rutile GeO2 (P42/mnm), germanium-site mercury, charge -1, spin 1/2, about D2h symmetry, nucleus: Ge with 6 O at 1.83 to 1.94 Å, 2.93 Å from the atom with the most spin, mean of 2 alike by PBEsol on HSE06 geometries (remark: the isotropic part lacks core polarization) -> isotropic ⁷³Ge hyperfine coupling a 6.68 MHz, axial ⁷³Ge hyperfine coupling b (A∥ = a + 2b) -0.25 MHz
diamond-cubic Ge (Fd-3m), substitutional carbon next to substitutional bismuth, at the measured lattice, charge 0, spin 1/2, about C3v symmetry, nucleus: Ge with 4 Ge at 2.45 Å, 10.5 Å from the atom with the most spin, mean of 3 alike by r2SCAN on HSE06 geometries (remark: the isotropic part lacks core polarization) -> isotropic ⁷³Ge hyperfine coupling a -7.53 MHz, axial ⁷³Ge hyperfine coupling b (A∥ = a + 2b) -0.27 MHz
wurtzite AlN (P63mc), Ge on Al's site next to Ge on Al's site, charge +1, spin 1/2, about Cs symmetry, nucleus: Ge with 4 N at 1.82 to 1.89 Å, part of the defect, 3.22 Å from the atom with the most spin by HSE06 (remark: this charge is never the stable one; rough, as it's sensitive to the k-mesh; the isotropic part lacks core polarization) -> isotropic ⁷³Ge hyperfine coupling a -3.10 MHz, axial ⁷³Ge hyperfine coupling b (A∥ = a + 2b) -1.29 MHz
zinc blende SiGe, interstitial hydrogen atom next to germanium-site tin, an ordered alloy, charge 0, spin 1/2, about C3v symmetry, nucleus: Ge with 4 Si at 2.40 Å, 4.04 Å from the atom with the most spin, mean of 3 alike by PBEsol on HSE06 geometries (remark: this charge is never the stable one; sensitive to the k-mesh; rough, as it's sensitive to the k-mesh; the isotropic part lacks core polarization) -> isotropic ⁷³Ge hyperfine coupling a -1.86 MHz, axial ⁷³Ge hyperfine coupling b (A∥ = a + 2b) -1.20 MHz
cubic Y2O3 (Ia-3), Ca on Y's site next to Ge on Y's site, charge +1, spin 1/2, on the Y site with 6 O at a mean 2.28 Å and the Y site with 6 O at a mean 2.28 Å, about C1 symmetry, nucleus: Ge with 4 O at 1.79 to 1.82 Å, part of the defect, 2.93 Å from the atom with the most spin by DD-PBE0 on HSE06 geometries (remark: the isotropic part lacks core polarization) -> isotropic ⁷³Ge hyperfine coupling a 0.95 MHz, axial ⁷³Ge hyperfine coupling b (A∥ = a + 2b) 0.04 MHz
baddeleyite (ZrO2), zirconium-site lanthanum next to zirconium-site germanium, charge 0, spin 1/2, about C1 symmetry, nucleus: Ge with 6 O at 1.87 to 2.03 Å, part of the defect, 2.92 Å from the atom with the most spin by r2SCAN on HSE06 geometries (remark: a lower, rearranged state exists; the isotropic part lacks core polarization) -> isotropic ⁷³Ge hyperfine coupling a 5.36 MHz, axial ⁷³Ge hyperfine coupling b (A∥ = a + 2b) 0.19 MHz
quartz (SiO2) (P3221), silicon-site germanium next to silicon-site gallium, charge +1, spin 1, about C1 symmetry, nucleus: Ge with 4 O at 1.70 to 1.83 Å, part of the defect, 1.83 Å from the atom with the most spin by HSE06 (remark: the isotropic part lacks core polarization) -> isotropic ⁷³Ge hyperfine coupling a 7.76 MHz, axial ⁷³Ge hyperfine coupling b (A∥ = a + 2b) 0.20 MHz
β-Ga2O3 (C2/m), C on O's site next to Ge on Ga's site, charge 0, spin 1/2, on the Ga site with 4 O at a mean 1.84 Å and the O site with 3 Ga at a mean 1.87 Å, about C1 symmetry, nucleus: Ge with 3 O at 1.79 to 1.81 Å and 1 C at 1.83 Å, part of the defect, 1.83 Å from the atom with the most spin by HSE06 (remark: the isotropic part lacks core polarization) -> isotropic ⁷³Ge hyperfine coupling a 29.6 MHz, axial ⁷³Ge hyperfine coupling b (A∥ = a + 2b) -1.36 MHz
corundum (Al2O3), oxygen self-interstitial next to aluminum-site germanium, charge 0, spin 1/2, about C1 symmetry, nucleus: Ge with 6 O at 1.83 to 2.03 Å, part of the defect, 2.77 Å from the atom with the most spin by r2SCAN on HSE06 geometries (remark: this charge is never the stable one; the isotropic part lacks core polarization) -> isotropic ⁷³Ge hyperfine coupling a 9.30 MHz, axial ⁷³Ge hyperfine coupling b (A∥ = a + 2b) 0.24 MHz